First-principles data

[r²SCAN+D3(BJ)] C6H8N2O2 (space group P21/c), at 8 GPa: volumetric change = -20.86 %
[DFT (r2SCAN)] V2TiZr2N5 (space group R3m): mean atomic volume = 10.2 Å3/atom
[DFT (LDA)] Ge3Si8C (space group P3m1) (remark: doubtful: it includes the strain energy of another functional's geometry): formation energy per atom = 0.23 eV/atom
[MACE-MPA-0 (machine-learned potential)] Nb6V (space group R-3), +1.5% biaxial strain in the (0001) plane: mean atomic volume = 17.7 Å3/atom
[MS1] Al2GeSe (space group I-42d), -2.4% biaxial strain in the (001) plane, other dimensions held: reciprocal of the direction-averaged inverse hole effective mass = 0.509 mₑ, E_strain = 12.66 meV atom⁻¹, half-trace of the in-plane stress tensor (compression negative) = -3.683 GPa
[DD-r²SCANH] NaGeBiTe3 (space group P3m1), -1% uniaxial strain along [0001]: computed lowest direct bandgap = 1.474 eV
[DFT (r2SCAN)] Ga4NAsSb2 (space group P3m1): density of states within about 0.2 eV of the Fermi energy = 0.173 states/eV per atom
[BLYP] Pb2MgZnTe4 (space group Pmmm) (remark: doubtful: it includes the strain energy of another functional's geometry): formation energy per atom = -0.36 eV/atom
[DFT (r2SCAN)] RhNi7 (space group Fm-3m), -2.4% biaxial strain in the (001) plane: mean atomic volume = 10.8 Å3/atom
[DFT-PBEsol] CsCl-type strontium monotelluride, at 3 GPa: mean atomic volume = 30.3 Å3/atom
[DFT-PBEsol] W4Nb5 (space group P-3m1): compression modulus = 240 GPa
[DFT (r2SCAN)] W3Mo2N5 (space group Cm): density of states within about 0.2 eV of the Fermi energy = 0.514 states/eV per atom
[rSCAN] Ag3AlGa2S6 (space group P31c) (remark: doubtful: it includes the strain energy of another functional's geometry): energy difference ΔE with respect to the P31m arrangement having 67% dissimilar-atom pairs = -0.060 meV atom⁻¹
[rev-vdW-DF2] NbVBr6 (space group P-31m): density of states within about 0.2 eV of the Fermi energy = 0.983 states/eV per atom, near-E_F spin polarization = 6.28 %, largest atomic spin magnetic moment = 2.087 Bohr magnetons
[DFT-PBEsol] CuIrSnSe4 (space group Imma): computed E_gap = 0.22 eV
[hybrid DFT (HSE06)] Rb2MgH4 (space group I4/mmm), on the lattice of Cs2MgH4: compression modulus = 6 GPa
[DFT-PBEsol] Ta6NbWC4N4 (space group Fmm2), +2% uniaxial strain along [010], other dimensions held: density of states within about 0.4 eV of the Fermi energy = 0.447 states/eV per atom, E_strain = 7.736 meV atom⁻¹, uniaxial stress σ (positive in tension) = 11.28 GPa
[SG4] TlHBr2 (space group I4/mcm): formation energy per atom = -0.59 eV/atom
[DFT (r2SCAN)] hexagonal iron monogermanide: second-order elastic constant C13 = 37.64 GPa, second-order elastic constant C33 = 221.6 GPa, second-order elastic constant C44 = 51.18 GPa, largest atomic spin magnetic moment = 2.377 Bohr magnetons, polycrystalline Poisson's ratio ν (Hill average) = 0.246, polycrystalline longitudinal sound velocity = 5.328 km s⁻¹ [experiment: ordered moment 1.7 μB (hexagonal, for Fe, neutron diffraction)]
[DFT (r2SCAN)] Fe2Mn (space group Cmcm): mean atomic volume = 10.1 Å3/atom
[WC] Cu7Si2 (space group P-3m1): density of states within about 0.2 eV of the Fermi energy = 0.238 states/eV per atom
[hybrid DFT (HSE06)] AlTa2W5 (space group Pm): computed E_gap = 0.00 eV
[EAM (force field)] Ti4W5 (space group P-3m1) (remark: without LO-TO splitting): highest optical phonon frequency at Γ = 298 1/cm
[DFT-PBEsol] CaCu2Sn2 (space group P4/nmm): computed E_gap = 0.00 eV
[DFT (r2SCAN)] weberite-type Ag2Te2O7, -0.75% biaxial strain in the (001) plane: E_strain = 1.108 meV atom⁻¹, half-trace of the in-plane stress tensor (compression negative) = -1.716 GPa
[r²SCAN+rVV10] C10H18Br2N4S2Sn (space group P-1), -1.2% uniaxial strain along [010] (remark: doubtful: the cell's symmetry or starting geometry may have kept it from a lower structure): reciprocal of the direction-averaged inverse hole effective mass = 3.398 mₑ
[DFT-PBEsol] Y3Ni2MnAl3 (space group P-62m), spins 120° spiral: total magnetic moment per atom = 0.00 μ_B/atom
[PBEsol+DMFT] Ag3Mn3VS8 (space group R-3m), on the lattice of Ag3Mn3VSe8: largest local d moment surviving at long times in the paramagnet = 3.919 Bohr magnetons, max. instantaneous d moment = 4.047 Bohr magnetons
[r²SCAN+rVV10] Fe7Sn7F34 (space group C2/m), on the lattice of Fe7Pb7F34: largest atomic spin magnetic moment = 4.095 Bohr magnetons
[revTPSS] Ga4N2PAs (space group P3m1), P3m1 order with 10% unlike pairs: density of states within about 0.4 eV of the Fermi energy = 0.071 states/eV per atom
[MACE-MPA-0+D3(BJ) (machine-learned potential)] LiIrS2 (space group P-3m1): formation energy per atom = -0.84 eV/atom
[DFT-PBEsol] MnNi10 (space group C2/m), +2.4% uniaxial strain along [010]: total magnetic moment per atom = 0.83 μ_B/atom